Simulation summary

Ta2PdS4TeSe (Cm) was studied in DFT (LDA) (remark: doubtful: it includes the strain energy of another functional's geometry), where its formation energy referenced to the C2/m phases of PdTa2S4Se2 and PdTa2S4Te2 equals 0.959 meV per atom.